First-principles data

Task: estimate the r²SCAN+rVV10 result for rhombohedral S2Zr in R-3m.
Answer: vibrational free energy F_vib at T = 50 K 40 meV per atom, vibrational free energy F_vib at T = 100 K 37 meV per atom, vibrational free energy F_vib at T = 200 K 22 meV per atom, vibrational free energy F_vib at T = 298 K -3 meV per atom, vibrational free energy F_vib at T = 600 K -120 meV per atom and vibrational free energy F_vib at T = 1000 K -335 meV per atom

Task: estimate the DFT-r2SCAN result for rhombohedral CdN3O6Tl in R3.
Answer: vibrational free energy F_vib at T = 50 K 80 meV per atom, vibrational free energy F_vib at T = 100 K 76 meV per atom, vibrational free energy F_vib at T = 200 K 59 meV per atom, vibrational free energy F_vib at T = 298 K 34 meV per atom, vibrational free energy F_vib at T = 600 K -78 meV per atom and vibrational free energy F_vib at T = 1000 K -276 meV per atom

Task: estimate the r²SCAN+U result for tetragonal BaCrLaO4 in I4mm.
Answer: vibrational free energy F_vib at T = 50 K 54 meV per atom, vibrational free energy F_vib at T = 100 K 52 meV per atom, vibrational free energy F_vib at T = 200 K 40 meV per atom, vibrational free energy F_vib at T = 298 K 20 meV per atom, vibrational free energy F_vib at T = 600 K -80 meV per atom and vibrational free energy F_vib at T = 1000 K -270 meV per atom

Task: estimate the DFT-r2SCAN result for orthorhombic Gd2HfO5 in Pnma.
Answer: vibrational free energy F_vib at T = 50 K 58 meV per atom, vibrational free energy F_vib at T = 100 K 56 meV per atom, vibrational free energy F_vib at T = 200 K 45 meV per atom, vibrational free energy F_vib at T = 298 K 26 meV per atom, vibrational free energy F_vib at T = 600 K -71 meV per atom and vibrational free energy F_vib at T = 1000 K -256 meV per atom

Q: What does r²SCAN+U give for orthorhombic AlCrO4Zn in Imma?
A: The vibrational free energy F_vib at T = 50 K is 80 meV per atom, the vibrational free energy F_vib at T = 100 K is 79 meV per atom, the vibrational free energy F_vib at T = 200 K is 74 meV per atom, the vibrational free energy F_vib at T = 298 K is 62 meV per atom, the vibrational free energy F_vib at T = 600 K is -6 meV per atom and the vibrational free energy F_vib at T = 1000 K is -150 meV per atom.

Q: What does DFT-r2SCAN give for trigonal Al3Ge2O14SbSr3 in P321?
A: The vibrational free energy F_vib at T = 50 K is 74 meV per atom, the vibrational free energy F_vib at T = 100 K is 73 meV per atom, the vibrational free energy F_vib at T = 200 K is 64 meV per atom, the vibrational free energy F_vib at T = 298 K is 48 meV per atom, the vibrational free energy F_vib at T = 600 K is -35 meV per atom and the vibrational free energy F_vib at T = 1000 K is -199 meV per atom.

Q: What does DFT-r2SCAN give for antifluorite Li2Se in Fm-3m?
A: The vibrational free energy F_vib at T = 50 K is 47 meV per atom, the vibrational free energy F_vib at T = 100 K is 45 meV per atom, the vibrational free energy F_vib at T = 200 K is 32 meV per atom, the vibrational free energy F_vib at T = 298 K is 11 meV per atom, the vibrational free energy F_vib at T = 600 K is -95 meV per atom and the vibrational free energy F_vib at T = 1000 K is -293 meV per atom.

Q: What does DFT-r2SCAN give for monoclinic FH3KO3P in P21/c?
A: The vibrational free energy F_vib at T = 50 K is 139 meV per atom, the vibrational free energy F_vib at T = 100 K is 137 meV per atom, the vibrational free energy F_vib at T = 200 K is 126 meV per atom, the vibrational free energy F_vib at T = 298 K is 109 meV per atom, the vibrational free energy F_vib at T = 600 K is 33 meV per atom and the vibrational free energy F_vib at T = 1000 K is -114 meV per atom.

Q: What does r²SCAN+U give for monoclinic Cr2Cs6O7 in P21/c?
A: The vibrational free energy F_vib at T = 50 K is 41 meV per atom, the vibrational free energy F_vib at T = 100 K is 35 meV per atom, the vibrational free energy F_vib at T = 200 K is 12 meV per atom, the vibrational free energy F_vib at T = 298 K is -20 meV per atom, the vibrational free energy F_vib at T = 600 K is -160 meV per atom and the vibrational free energy F_vib at T = 1000 K is -403 meV per atom.

Task: estimate the DFT-r2SCAN result for Li2BaCaP2 in P-3m1.
Answer: vibrational free energy F_vib at T = 50 K 40 meV per atom, vibrational free energy F_vib at T = 100 K 37 meV per atom, vibrational free energy F_vib at T = 200 K 21 meV per atom, vibrational free energy F_vib at T = 298 K -4 meV per atom, vibrational free energy F_vib at T = 600 K -124 meV per atom and vibrational free energy F_vib at T = 1000 K -342 meV per atom

Q: What does DFT-r2SCAN give for orthorhombic K2Pd3S4 in Fddd?
A: The vibrational free energy F_vib at T = 50 K is 32 meV per atom, the vibrational free energy F_vib at T = 100 K is 27 meV per atom, the vibrational free energy F_vib at T = 200 K is 7 meV per atom, the vibrational free energy F_vib at T = 298 K is -25 meV per atom, the vibrational free energy F_vib at T = 600 K is -163 meV per atom and the vibrational free energy F_vib at T = 1000 K is -405 meV per atom.

Q: What does r²SCAN+rVV10 give for tetragonal GaInMgTe4 in I-4?
A: The vibrational free energy F_vib at T = 50 K is 23 meV per atom, the vibrational free energy F_vib at T = 100 K is 16 meV per atom, the vibrational free energy F_vib at T = 200 K is -11 meV per atom, the vibrational free energy F_vib at T = 298 K is -50 meV per atom, the vibrational free energy F_vib at T = 600 K is -211 meV per atom and the vibrational free energy F_vib at T = 1000 K is -485 meV per atom.

Q: What does r²SCAN+rVV10 give for ZnInAlTe4 in I-4?
A: The vibrational free energy F_vib at T = 50 K is 24 meV per atom, the vibrational free energy F_vib at T = 100 K is 17 meV per atom, the vibrational free energy F_vib at T = 200 K is -9 meV per atom, the vibrational free energy F_vib at T = 298 K is -47 meV per atom, the vibrational free energy F_vib at T = 600 K is -205 meV per atom and the vibrational free energy F_vib at T = 1000 K is -475 meV per atom.

Task: estimate the r²SCAN+rVV10 result for monoclinic PdSe2 in P21/c.
Answer: vibrational free energy F_vib at T = 50 K 29 meV per atom, vibrational free energy F_vib at T = 100 K 24 meV per atom, vibrational free energy F_vib at T = 200 K 3 meV per atom, vibrational free energy F_vib at T = 298 K -29 meV per atom, vibrational free energy F_vib at T = 600 K -171 meV per atom and vibrational free energy F_vib at T = 1000 K -418 meV per atom

Task: estimate the DFT-r2SCAN result for tetragonal Bi2BrNdO4 in P4/mmm.
Answer: vibrational free energy F_vib at T = 50 K 45 meV per atom, vibrational free energy F_vib at T = 100 K 41 meV per atom, vibrational free energy F_vib at T = 200 K 25 meV per atom, vibrational free energy F_vib at T = 298 K -1 meV per atom, vibrational free energy F_vib at T = 600 K -120 meV per atom and vibrational free energy F_vib at T = 1000 K -335 meV per atom

Q: What does DFT-r2SCAN give for cubic Mn2S4Zn in Fd-3m?
A: The vibrational free energy F_vib at T = 50 K is 37 meV per atom, the vibrational free energy F_vib at T = 100 K is 34 meV per atom, the vibrational free energy F_vib at T = 200 K is 19 meV per atom, the vibrational free energy F_vib at T = 298 K is -7 meV per atom, the vibrational free energy F_vib at T = 600 K is -127 meV per atom and the vibrational free energy F_vib at T = 1000 K is -346 meV per atom.